Calculated properties

Calculations on Al₂EuSi₂O₈ in #165 with r2SCAN yield a europium site moment of 6.83 μ_B.
With r2SCAN, we obtain for Rh₆Ni₅Mo in #65 a molybdenum site moment of -0.28 μ_B.
With r²SCAN+U, we obtain for Ce6NbO12 in R-3 a cerium site moment of 0.78 μ_B.
With r²SCAN+rVV10, we obtain for Na4Np3PuTe8 in R-3m a neptunium site moment of 3.84 μ_B and a plutonium site moment of 5.01 μ_B.
With r²SCAN+rVV10, we obtain for C₁₄H₆CaCuN₂O₈ in #14 a copper site moment of 0.66 μ_B and a nitrogen site moment of 0.05 μ_B.
Calculations on PuSb₄O₁₂ in #204 with r²SCAN+U yield a plutonium site moment of 3.83 μ_B.
Calculations on ScZr4In in Cmmm with r2SCAN yield a scandium site moment of 0.22 μ_B.
Calculations on ZnFe₅Ti₄ in #123 with r2SCAN yield a zinc site moment of -0.08 μ_B.
With r²SCAN+U, we obtain for CeZrMoO6 in P42nm a cerium site moment of 0.14 μ_B and a molybdenum site moment of 1.10 μ_B.
With r²SCAN+rVV10, we obtain for OsCuTlBr₆ in #149 a copper site moment of 0.30 μ_B, an osmium site moment of 0.95 μ_B and a bromine site moment of 0.06 μ_B.
With r2SCAN, we obtain for Ag2PtO4 in C2/m a silver site moment of 0.21 μ_B and a platinum site moment of 0.35 μ_B.
With r2SCAN, we obtain for TiNp₂Na₃S₆ in #12 a neptunium site moment of 3.58 μ_B and a titanium site moment of 0.94 μ_B.